We ran r2SCAN+U on Cr7TiO12 (space group P1, #1) and found that its energy above the convex hull is 11 meV per atom and its crystal density is 5.09 g/cm³.